Computed values

Crystal, Space group, Case, Method, Remark, Lowest stable charge state q_min [e]
monoclinic HfO2, P21/c, S on O's site next to a vacancy of Hf, HSE06, S_O–v_Hf can rearrange into a lower defect; shallow levels aren't counted, -4